Ca7Sr2 (space group P-31m, #162) by r²SCAN -> mean Bader basin volume (Sr) 35.2 Å³, mean Bader basin volume (Ca) 49.0 Å³
Pt8Mn2Hf (space group C2/m, #12) by r²SCAN -> mean Bader basin volume (Hf) 11.2 Å³, mean Bader basin volume (Mn) 10.2 Å³, mean Bader basin volume (Pt) 17.4 Å³
GaCuI2Br2 (space group C2, #5) by r²SCAN+rVV10 -> mean Bader basin volume (Cu) 16.2 Å³, mean Bader basin volume (Ga) 14.2 Å³, mean Bader basin volume (I) 44.5 Å³, mean Bader basin volume (Br) 36.5 Å³
CrCaBa2O6 (space group Fm-3m, #225) by r²SCAN -> mean Bader basin volume (Ba) 22.1 Å³, mean Bader basin volume (Ca) 10.6 Å³, mean Bader basin volume (Cr) 5.8 Å³, mean Bader basin volume (O) 12.9 Å³
TiLaS3 (space group Pnma, #62) by r²SCAN -> mean Bader basin volume (La) 19.9 Å³, mean Bader basin volume (Ti) 9.7 Å³, mean Bader basin volume (S) 24.1 Å³
ordered Hg0.2Cd0.8S (space group R3m, #160) by r²SCAN+rVV10 -> mean Bader basin volume (Hg) 25.0 Å³, mean Bader basin volume (Cd) 20.6 Å³, mean Bader basin volume (S) 28.8 Å³
RuBaAs (space group P4/nmm, #129) by r²SCAN+rVV10 -> mean Bader basin volume (Ba) 41.1 Å³, mean Bader basin volume (Ru) 18.0 Å³, mean Bader basin volume (As) 26.4 Å³
Pt9CuSn2 (space group P4/mmm) by r²SCAN -> mean Bader basin volume (Pt) 16.8 Å³, mean Bader basin volume (Cu) 10.1 Å³, mean Bader basin volume (Sn) 13.3 Å³
In2Ag2PdNiZr2 (space group P-4m2, #115) by r²SCAN -> mean Bader basin volume (Zr) 14.5 Å³, mean Bader basin volume (Ni) 17.1 Å³, mean Bader basin volume (Pd) 20.9 Å³, mean Bader basin volume (Ag) 19.3 Å³, mean Bader basin volume (In) 18.8 Å³
C9H9Br3N2O3 (space group P-1) by r²SCAN+rVV10 -> mean Bader basin volume (C) 8.1 Å³, mean Bader basin volume (H) 5.6 Å³, mean Bader basin volume (O) 16.5 Å³, mean Bader basin volume (N) 12.8 Å³, mean Bader basin volume (Br) 35.0 Å³
Ga3PdZr2 (space group P63/mmc, #194) by r²SCAN -> mean Bader basin volume (Zr) 16.2 Å³, mean Bader basin volume (Pd) 19.8 Å³, mean Bader basin volume (Ga) 16.6 Å³
ZnRu4Hf5 (space group P4/mmm, #123) by r²SCAN -> mean Bader basin volume (Hf) 13.4 Å³, mean Bader basin volume (Ru) 21.2 Å³, mean Bader basin volume (Zn) 18.4 Å³
CuMg2Ca2P3 (space group P63/mmc, #194) by r²SCAN -> mean Bader basin volume (Ca) 13.6 Å³, mean Bader basin volume (Mg) 6.2 Å³, mean Bader basin volume (Cu) 16.5 Å³, mean Bader basin volume (P) 35.2 Å³
CrTi2Se4 (space group C2/m) by r²SCAN -> mean Bader basin volume (Cr) 11.7 Å³, mean Bader basin volume (Ti) 10.5 Å³, mean Bader basin volume (Se) 27.4 Å³
Sn2SiS4 (space group P21/m, #11) by r²SCAN+rVV10 -> mean Bader basin volume (Sn) 24.4 Å³, mean Bader basin volume (Si) 5.4 Å³, mean Bader basin volume (S) 28.6 Å³
GeTe2O6 (space group C2/c) by r²SCAN -> mean Bader basin volume (Ge) 8.2 Å³, mean Bader basin volume (Te) 20.3 Å³, mean Bader basin volume (O) 16.9 Å³
Ga2Au2YLa (space group P-3m1, #164) by r²SCAN -> mean Bader basin volume (La) 23.1 Å³, mean Bader basin volume (Y) 14.8 Å³, mean Bader basin volume (Au) 28.4 Å³, mean Bader basin volume (Ga) 19.6 Å³
Bi2EuO4Br (space group P4/mmm, #123) by r²SCAN -> mean Bader basin volume (Eu) 14.5 Å³, mean Bader basin volume (Bi) 20.3 Å³, mean Bader basin volume (O) 13.5 Å³, mean Bader basin volume (Br) 33.2 Å³
Sr2CuAg4Al5 (space group Amm2) by r²SCAN -> mean Bader basin volume (Sr) 20.5 Å³, mean Bader basin volume (Cu) 20.6 Å³, mean Bader basin volume (Ag) 28.7 Å³, mean Bader basin volume (Al) 14.0 Å³
RhY6Sb2 (space group P-62m, #189) by r²SCAN+rVV10 -> mean Bader basin volume (Y) 19.8 Å³, mean Bader basin volume (Rh) 40.1 Å³, mean Bader basin volume (Sb) 42.2 Å³
RhRu2Zr4 (space group R-3m, #166) by r²SCAN -> mean Bader basin volume (Zr) 15.1 Å³, mean Bader basin volume (Ru) 26.8 Å³, mean Bader basin volume (Rh) 21.1 Å³
MnIrPt14 (space group Amm2) by r²SCAN -> mean Bader basin volume (Mn) 9.4 Å³, mean Bader basin volume (Ir) 15.6 Å³, mean Bader basin volume (Pt) 15.6 Å³
Ru2RhGa3 (space group P4/mmm) by r²SCAN -> mean Bader basin volume (Ru) 16.1 Å³, mean Bader basin volume (Rh) 16.4 Å³, mean Bader basin volume (Ga) 10.8 Å³
GaLa2Ge (space group P21/m, #11) by r²SCAN -> mean Bader basin volume (La) 26.4 Å³, mean Bader basin volume (Ga) 27.5 Å³, mean Bader basin volume (Ge) 30.0 Å³